Calculated properties

r2SCAN+rVV10 gives orthorhombic HgZn2S3 [Fdd2] a magnetization M of 0.00 μ_B/atom. r2SCAN+rVV10 predicts that monoclinic RbC3O3 [C2/m] has a magnetization M of 0.00 μ_B/atom. r2SCAN+U predicts that MgV2O5 [Cmcm] has a magnetization M of 0.00 μ_B/atom. r2SCAN+rVV10 predicts that orthorhombic ScGeTe4 [Cmc2_1] has a magnetization M of 0.00 μ_B/atom. r2SCAN+rVV10 predicts that Sc2ZrN3 [P2/m] has a magnetization M of 0.00 μ_B/atom. DFT-r2SCAN predicts that orthorhombic Li2Ba4Cd3As6 [Cmcm] has a magnetization M of 0.00 μ_B/atom. DFT-r2SCAN gives monoclinic Pd5Cu2Au5 [C2/m] a magnetization M of 0.00 μ_B/atom. DFT-r2SCAN predicts that ScSbO3 [Pmmn] has a magnetization M of 0.00 μ_B/atom.